{"formula": "GaN", "case": "gallium-on-nitrogen antisite defect, charge +1, spin 3/2, about C3v symmetry, nucleus: Ga with 4 N at 1.96 to 1.97 Å, 3.27 Å from the atom with the most spin", "xc": "DD-PBE0 on HSE06 geometries", "remark": "the isotropic part lacks core polarization", "gallium-69 contact hyperfine constant [MHz]": -10.8, "⁶⁹Ga anisotropic hyperfine parameter b (A∥ = a + 2b) [MHz]": 0.16}
{"formula": "beta-Ga2O3", "case": "carbon substituting for oxygen, charge +3, spin 1/2, on the O site with 3 Ga at a mean 1.91 Å, about C1 symmetry, nucleus: Ga with 4 O at 1.79 to 1.95 Å, 2.59 Å from the atom with the most spin", "xc": "r²SCAN on HSE06 geometries", "remark": "this charge is never the stable one; the isotropic part lacks core polarization; in a test radical the isotropic part was over 25% off the all-electron value", "gallium-69 contact hyperfine constant [MHz]": 118, "⁶⁹Ga anisotropic hyperfine parameter b (A∥ = a + 2b) [MHz]": 6.36}
{"formula": "InGaZnO4", "sg": "P2/m, monoclinic", "case": "chromium substituting for gallium, Ga and Zn ordered in rows, charge 0, spin 3/2, about Cs symmetry, nucleus: Ga with 5 O at 1.86 to 2.20 Å, 3.36 Å from the atom with the most spin, mean of 2 alike", "xc": "HSE", "remark": "the isotropic part lacks core polarization", "gallium-69 contact hyperfine constant [MHz]": 24.5, "⁶⁹Ga anisotropic hyperfine parameter b (A∥ = a + 2b) [MHz]": 0.94}
{"formula": "GaAs", "case": "arsenic-on-gallium antisite defect, charge +1, spin 1/2, about Td symmetry, nucleus: Ga with 4 As at 2.45 to 2.46 Å, 6.13 Å from the atom with the most spin, mean of 12 alike", "xc": "r²SCAN on HSE06 geometries", "remark": "the isotropic part lacks core polarization; in a test radical the isotropic part was over 25% off the all-electron value", "gallium-69 contact hyperfine constant [MHz]": 21.5, "⁶⁹Ga anisotropic hyperfine parameter b (A∥ = a + 2b) [MHz]": 1.12}